r²SCAN run on Sb_Ti-doped TiO2 anatase (I41/amd) at 6.25% Ti-site occupancy (1.8×10^21 cm^-3), neutral dopants arranged periodically, fixed undoped r2SCAN cell, without spin-orbit interaction (remark: the same calculation in HSE06 missed its lab check) finished: optical effective mass along the c axis (undoped host, rigid bands, same electron concentration) = 13.7 m0, in-plane (⊥ c) electron optical mass for the rigid-band host at equal carrier concentration = 0.760 m0
HSE06 on r2SCAN geometries run on Zn2SnO4 (P4122) with 6.25% of the Zn sites occupied by Ce (1.5×10²¹ cm⁻³), r2SCAN cell dimensions of the dopant-free crystal, periodic neutral dopants on 4-coordinate sites with O ligands, local point group 2, spin-orbit effects excluded (remark: this method missed its lab check) finished: optical effective mass along the c axis (undoped host, rigid bands, same electron concentration) = 0.449 m0, in-plane (⊥ c) electron optical mass for the rigid-band host at equal carrier concentration = 0.457 m0
r²SCAN run on InGaZnO4 (R3m) with Re on 11.1% of the Zn sites (1.4×10²¹ cm⁻³), crystal with Ga and Zn in separate layers, periodic array of neutral dopants, at the undoped r2SCAN lattice, site symmetry 1, no spin-orbit coupling (remark: the same calculation in HSE06 missed its lab check; another form is close in energy, and other methods may prefer it) finished: optical effective mass along the c axis (undoped host, rigid bands, same electron concentration) = 0.519 m0, in-plane (⊥ c) electron optical mass for the rigid-band host at equal carrier concentration = 0.444 m0
TASK on r2SCAN geometries run on InAlP2 in the P-4m2 structure with 3.12% substitution of In by Si (3.4×10²⁰ cm⁻³), ordered-alloy model without spin-orbit coupling, periodic arrangement of neutral dopant atoms, undoped bulk r2SCAN cell dimensions (remark: the same calculation in HSE06 missed its lab check) finished: optical effective mass along the c axis (undoped host, rigid bands, same electron concentration) = 0.390 m0, in-plane (⊥ c) electron optical mass for the rigid-band host at equal carrier concentration = 0.590 m0
HSE06 on r2SCAN geometries run on hexagonal InN (P63mc) with Se substituting for 6.25% of the N atoms (2.0×10²¹ cm⁻³), neutral dopants arranged periodically, fixed undoped r2SCAN cell, without spin-orbit interaction (remark: this method missed its lab check) finished: optical effective mass along the c axis (undoped host, rigid bands, same electron concentration) = 0.496 m0, in-plane (⊥ c) electron optical mass for the rigid-band host at equal carrier concentration = 0.536 m0
TASK on r2SCAN+rVV10 geometries run on 2H-MoTe2 (P63/mmc) with As on 1% of the Te sites (2.6×10²⁰ cm⁻³), bulk layered crystal, periodic array of neutral dopants, at the undoped r2SCAN+rVV10 lattice, no spin-orbit coupling (remark: the same calculation in HSE06 missed its lab check) finished: optical effective mass along c of the undoped host in the rigid-band approximation at the same hole concentration = 1.67 m0, optical effective mass perpendicular to the c axis of the undoped host in the rigid-band approximation at the same hole concentration = 0.932 m0
r²SCAN run on α-Ga2O3 (R-3c) doped with Ti on 1.56% of the Ga sites (6.5×10²⁰ cm⁻³), periodic array of neutral dopants, undoped r2SCAN lattice, site symmetry 1, no SOC (remark: the same calculation in HSE06 missed its lab check; another form is close in energy, and other methods may prefer it; dopant states pin the Fermi level, so the carrier count is an estimate) finished: optical effective mass along the c axis (undoped host, rigid bands, same electron concentration) = 0.283 m0, in-plane (⊥ c) electron optical mass for the rigid-band host at equal carrier concentration = 0.274 m0
r²SCAN run on hexagonal GaN (P63mc) with Hf substituting for 6.25% of the Ga atoms (2.7×10²¹ cm⁻³), neutral dopants arranged periodically, fixed undoped r2SCAN cell, without spin-orbit interaction (remark: the same calculation in HSE06 missed its lab check) finished: optical effective mass along the c axis (undoped host, rigid bands, same electron concentration) = 0.593 m0, in-plane (⊥ c) electron optical mass for the rigid-band host at equal carrier concentration = 0.663 m0
TASK on r2SCAN geometries run on Si3Ge (P-4m2) with Sb on 1.56% of the Ge sites (1.9×10²⁰ cm⁻³), ordered alloy, periodic array of neutral dopants, at the undoped r2SCAN lattice, no spin-orbit coupling (remark: the same calculation in HSE06 missed its lab check) finished: optical effective mass along the c axis (undoped host, rigid bands, same electron concentration) = 0.290 m0, in-plane (⊥ c) electron optical mass for the rigid-band host at equal carrier concentration = 0.611 m0
HSE06 on r2SCAN geometries run on GaAlAs2 (P-4m2) with Zn on 6.25% of the Ga sites (6.8×10²⁰ cm⁻³), ordered alloy, periodic array of neutral dopants, at the undoped r2SCAN lattice, no spin-orbit coupling (remark: this method missed its lab check) finished: optical effective mass along c of the undoped host in the rigid-band approximation at the same hole concentration = 0.467 m0, optical effective mass perpendicular to the c axis of the undoped host in the rigid-band approximation at the same hole concentration = 0.471 m0
LAK on r2SCAN geometries run on α-Ga2O3 (R-3c) with F on 2.08% of the O sites (1.3×10²¹ cm⁻³), periodic array of neutral dopants, at the undoped r2SCAN lattice, no spin-orbit coupling (remark: the same calculation in HSE06 missed its lab check) finished: optical effective mass along the c axis (undoped host, rigid bands, same electron concentration) = 0.455 m0, in-plane (⊥ c) electron optical mass for the rigid-band host at equal carrier concentration = 0.430 m0
LAK on r2SCAN geometries run on GaAlAs2 (P-4m2) with Si on 12.5% of the Ga sites (1.4×10²¹ cm⁻³), ordered alloy, periodic array of neutral dopants, at the undoped r2SCAN lattice, no spin-orbit coupling (remark: the same calculation in HSE06 missed its lab check) finished: optical effective mass along the c axis (undoped host, rigid bands, same electron concentration) = 0.424 m0, in-plane (⊥ c) electron optical mass for the rigid-band host at equal carrier concentration = 0.369 m0
TASK on r2SCAN+rVV10 geometries run on HfS2 (P-3m1) with Br on 5.56% of the S sites (1.7×10²¹ cm⁻³), bulk layered crystal, periodic array of neutral dopants, at the undoped r2SCAN+rVV10 lattice, no spin-orbit coupling (remark: the same calculation in HSE06 missed its lab check) finished: optical effective mass along the c axis (undoped host, rigid bands, same electron concentration) = 7.54 m0, in-plane (⊥ c) electron optical mass for the rigid-band host at equal carrier concentration = 0.505 m0